Simulation summary

With SevenNet-l3i5+D3(BJ) (machine-learned potential), we obtain for ScInAl2N4 (P4mm) (remark: without LO-TO splitting) a highest phonon wavenumber at q = 0 (without LO–TO splitting) of 795 cm⁻¹.
Calculations on IrCu (P-6m2) with RPBE (remark: without LO-TO splitting) yield a highest phonon wavenumber at q = 0 (without LO–TO splitting) of 229 cm⁻¹.
With PET-OMAD-S (machine-learned potential), we obtain for Ga2AlN3 (I-4m2) (remark: without LO-TO splitting) a highest phonon wavenumber at q = 0 (without LO–TO splitting) of 724 cm⁻¹.
Calculations on δ′-NbN (P63/mmc) (under biaxial strain of -1% in the (0001) plane) with PET-MAD-S 1.6 (machine-learned potential) (remark: without LO-TO splitting) yield a highest phonon wavenumber at q = 0 (without LO–TO splitting) of 675 cm⁻¹.